First-principles data

r2SCAN+D3(BJ) predicts that Hf2ZrS4Te2 [P3m1] (at 1 GPa) has a lowest zone-center optical phonon frequency (negative if imaginary) of 21.45 cm-1.